Within rev-vdW-DF2//r2SCAN+rVV10, the reaction [C6H6N]* + Ta(NMe2)5 → NMe2* + [C6H6N]Ta(NMe2)4* (Ta(NMe2)5 = pentakis(dimethylamido)tantalum) at a full inhibitor layer of aniline (bound by aniline → C6H6N* + ½ H2; 2.7 per nm²), less one molecule per cell, on clean W(110) surface (1.48 nm² surface unit cell) (remark: not checked against measurements; from a constrained structure, not a true saddle) is found to have a TS energy relative to separated reactants of 1.04 eV and an activation energy E_a referenced to the adsorbed state of 1.97 eV. Within rev-vdW-DF2//r2SCAN+rVV10, the reaction Ru(CO)3(dmbd·H)* + H2 → Ru(CO)2(dmbd·H)(H2)* + CO on TiN(111), with a full layer of O in the places of the next N, and H on one O in three, carrying the product of O-H* + Ru(dmbd)(CO)3 → O-Ru(CO)3(dmbd·H)* (0.93 nm² surface unit cell) (remark: not checked against measurements) is found to have a TS energy relative to separated reactants of 0.46 eV and a net reaction energy with reactants and products at infinite separation of 0.66 eV. The reaction [C2H6N]* + MoO2Cl2 → Cl* + [C2H6N]MoO2Cl at a full inhibitor layer of (dimethylamino)trimethylsilane (bound by SiMe3(NMe2) + F* → C2H6N* + SiC3H9F; 2.5 per nm²) on F-terminated amorphous HfO2 (6.7 F nm⁻²) (1.19 nm² surface unit cell) was studied in rev-vdW-DF2//r2SCAN+rVV10 (remark: not checked against measurements; from a constrained structure, not a true saddle; one patch of a glass that a learned potential made; the slab has a lower form), where its TS energy relative to separated reactants equals 0.11 eV and its activation energy E_a referenced to the adsorbed state equals 1.11 eV. The reaction RuO4 → RuO3* + O* at a full inhibitor layer of 1-hexyne (bound by BuCCH → C6H9* + ½ H2; 6.3 per nm²) on clean Ru(0001) surface (1.57 nm² surface unit cell) was studied in optB88-vdW//r2SCAN+rVV10 (remark: not checked against measurements; a higher saddle may lie on the way; the top may be a constrained point on the way into the layer; the top of the way in, as none of the reaction's own was located), where its TS energy relative to separated reactants equals 1.98 eV and its ΔE_TS, inhibited minus uninhibited surface, each at its best site equals 6.54 eV. Within rev-vdW-DF2//r2SCAN+rVV10, the reaction O-[C3H9Si]* + Mo(MeCp)(CO)2(NO) → O-Mo(CO)2(NO)* + [C3H9Si]MeCp (Mo(MeCp)(CO)2(NO) = dicarbonyl(methylcyclopentadienyl)(nitrosyl)molybdenum) at a full inhibitor layer of (dimethylamino)trimethylsilane (bound by SiMe3(NMe2) + H* → SiC3H9* + C2H7N; 2.8 per nm²) on amorphous SiO2 with 4.1 OH/nm² (1.45 nm² surface unit cell) (remark: not checked against measurements; from a constrained structure, not a true saddle; one patch of a glass that a learned potential made; the slab has a lower form) is found to have a TS energy relative to separated reactants of 3.73 eV and an activation energy E_a referenced to the adsorbed state of 4.23 eV.